First-principles data

Formula; Space group; Case; measured; Method; Remark; Result
D019 MoCo3; -; (10-10) slab, 4.4 Å slab; -; RPBE; -; "density of electronic states g(E) within roughly 0.2 eV on either side of the Fermi level 1.187 states/eV per atom; degree of spin polarisation around EF -44.72 %; maximum local spin moment 1.588 μB"
Fe2As; P4/nmm; nickel replacing iron (Ni_Fe) (12-fold site), substituted fraction x = 1/16; -; PBEsol; -; "density of electronic states g(E) within roughly 0.4 eV on either side of the Fermi level 0.960 states/eV per atom; degree of spin polarisation around EF -51.89 %; total spin magnetic moment of the cell 23.02 μB; maximum local spin moment 2.105 μB"
Ga2PN; C2/m; -; -; PBEsol; doubtful: it relaxed to a cell whose proportions differ from the given one's by over 8%; ΔEf -0.21 eV atom⁻¹
NiP; Pbca; (010) slab, 3.4 Å slab; -; PBEsol; -; density of electronic states g(E) within roughly 0.4 eV on either side of the Fermi level 0.498 states/eV per atom
Mo3InSe3; P63/m; (10-10) slab, 15.2 Å slab; -; PBEsol; doubtful; work function 3.93 eV
InSb; -; (110) slab, 4.7 Å slab; ionisation energy 4.77 eV (single crystal, (110) face, 300 K, p-type, 5e14 cm-3, photoelectric emission); revPBE; -; E_vac − E_VBM 4.72 eV
CaPd2Ge2; I4/mmm; (100) slab, 6.5 Å slab; -; PBE; -; work function 3.94 eV
ordered Hg0.25Cd0.5Zn0.25O; P3m1; (11-20) slab, 6.9 Å slab; -; PBEsol; -; electron affinity χ 5.01 eV
Sc2Ge2Te5; P-3m1; arsenic replacing tellurium (As_Te) (next to 6 Ge), substituted fraction x = 1/20; -; r2SCAN+rVV10; -; energy of substitution 0.50 eV
FeCo4; C2/m; (100) slab, 7.1 Å slab; -; PBE; -; magnetic moment per atom 1.90 μ_B/atom
Ni2MnIn; Fm-3m; (110) surface, 6.4 Å film; -; PBEsol; -; magnetic moment per atom 1.10 μ_B/atom
MoVTe4; P-6m2; neutral molybdenum-site vacancy (v_Mo), 24-atom supercell, referenced to the pure elements; -; LDA; doubtful: it includes the strain energy of another functional's geometry; formation energy E_f 3.00 eV